Simulation summary

Crystal	Case	Functional	Result
gaseous CoH(SiH3)Cp(CO)	-	ωB97X-D3(BJ)	dipole moment 2.87 D
gaseous CHCl3	name: trichloromethane	ωB97M-V without VV10//ωB97X-D3(BJ)	dipole moment 1.05 D; average static electronic dipole polarizability 8.47 Å^3
gaseous CH3NNH	-	PBE0-D3(BJ)	electric dipole moment 0.59 D; HOMO eigenvalue -6.80 eV; calculated energy gap between the HOMO and LUMO 5.62 eV; vibrational energy at 0 K 149.8 kJ mol⁻¹; absolute entropy at 298 K and standard pressure 258 J/(mol K)
an isolated pair of neutral Sc and Xe atoms	lowest electronic state found, positive if the Xe end is positive	scalar-relativistic r2SCAN	μ at 0.25 Å separation 0.21 D; μ at 0.3 Å separation 0.72 D; μ at 0.35 Å separation 0.63 D; μ at 0.4 Å separation -2.02 D; μ at 0.45 Å separation -1.99 D; μ at 0.5 Å separation -1.47 D
gaseous SF2Cl	name: chlorodifluorosulfur	ωB97M-V without VV10//ωB97X-D3(BJ)	dipole moment 0.84 D
isolated neutral Na–Mn atom pair	lowest electronic state found, positive when Mn carries the partial positive charge	scalar-relativistic r2SCAN	μ at 0.15 Å separation -0.08 D; μ at 0.2 Å separation 0.57 D; μ at 0.25 Å separation 0.88 D; μ at 0.3 Å separation 0.81 D; μ at 0.35 Å separation 3.07 D; μ at 0.4 Å separation 2.89 D
gaseous GeMe2(OH)2	name: dihydroxydimethylgermane	ωB97M-V without VV10//ωB97X-D3(BJ)	dipole moment 0.81 D
gaseous SiCl3(OSiMe3)	-	PBE0-D3(BJ)	dipole moment 2.56 D; HOMO energy, E_HOMO -8.59 eV; calculated HOMO/LUMO gap, ΔE_H-L 8.14 eV; zero-point vibrational correction 320.0 kJ mol⁻¹; S°_298 503 J/(mol K); strongest IR band position (harmonic) 1110 cm-1